HSE06 on r2SCAN geometries predicts that an O atom (neighbours Ga at 1.93 Å (which has 4 O), In at 2.08 Å (5 O), In at 2.22 Å (6 O), In at 2.32 Å (6 O); 2.05 Å from the defect) at an O vacancy (charge +2; the missing O was bonded to 4 In; nearest metals In at 2.1 Å, In at 2.2 Å, In at 2.5 Å, In at 2.7 Å and Ga at 3.7 Å) in amorphous ternary oxide containing indium and gallium in a mole ratio of 1 to 1 (remark: such values missed their lab check; a learned potential made the glass; the sign means little, as η is near 1) has a C_Q(¹⁷O) of 2.98 MHz and an asymmetry parameter η of the electric field gradient tensor of 0.86.
DFT-r2SCAN gives an O atom (bonded to 4 Zn at 1.94 to 2.32 Å) in amorphous ternary oxide containing indium and zinc in a mole ratio of 1 to 3 (melt-quench model no. 4, without defects) (remark: such values missed their lab check; a learned potential made the glass) a C_Q(¹⁷O) of -2.14 MHz and an asymmetry parameter η of the electric field gradient tensor of 0.50.
DFT-r2SCAN predicts that an O atom (bonded to 3 Ga; 2.70 Å from the defect) at an O vacancy holding one H (charge -1; as H on metal; the missing O was bonded to 3 Ga; nearest metals Ga at 1.6 Å, In at 1.8 Å, Ga at 2.1 Å, Ga at 3.1 Å and Ga at 3.4 Å) in amorphous ternary oxide containing indium and gallium in a mole ratio of 1 to 5 (remark: such values missed their lab check; a learned potential made the glass; metals trap two of the electrons, and in HSE06 such forms are almost never as stable as charge +1) has a C_Q(¹⁷O) of 4.56 MHz and an asymmetry parameter η of the electric field gradient tensor of 0.26.
LAK on r2SCAN geometries predicts that an O atom (bonded to 1 In and 2 Ga; 3.68 Å from the defect) at interstitial H (charge -1; as H on metal; nearest metals Ga at 1.6 Å, Ga at 1.8 Å, Ga at 2.6 Å, Zn at 2.7 Å and Zn at 3.4 Å) in low-density a-InGaZnO₄ (ρ = 5.24 g/cm³) (remark: such values missed their lab check; a learned potential made the glass; usually not the lowest form at this charge) has a C_Q(¹⁷O) of 2.92 MHz.